Calculated properties

## Cu5Ag2Co [P3m1, trigonal], -2.25% uniaxial strain along [1-100], other dimensions held
PBE results
mean distance to the nearest neighbour: 2.561 Å
shortest distance from Co to its first shell of neighbours: 2.525 Å
longest distance from Co to its first shell of neighbours: 2.773 Å